Simulation summary

With r2SCAN on HSE06 geometries, we obtain for C on O's site next to Ge on Al's site in α-Al2O3 (R-3c) (charge 0, spin 1/2, about C1 symmetry, nucleus: O with 3 Al at 1.87 to 1.99 Å and 1 Ge at 2.03 Å, 2.76 Å from the atom with the most spin) (remark: in a test radical the isotropic part was over 25% off the all-electron value) an isotropic part of the ¹⁷O hyperfine tensor of -8.03 MHz and an A_dip(¹⁷O) (A∥ = A_iso + 2A_dip) of -3.85 MHz.
With r2SCAN on HSE06 geometries, we obtain for La on Hf's site next to a vacancy of O in HfO2 (Pca21) (charge 0, spin 1/2, on the O site with 3 Hf at a mean 2.10 Å, about C1 symmetry, nucleus: O with 4 Hf at 2.12 to 2.24 Å, 2.17 Å from the atom with the most spin) (remark: the electron may be partly the host's own; in a test radical the isotropic part was over 25% off the all-electron value) an isotropic part of the ¹⁷O hyperfine tensor of -10.9 MHz and an A_dip(¹⁷O) (A∥ = A_iso + 2A_dip) of -1.27 MHz.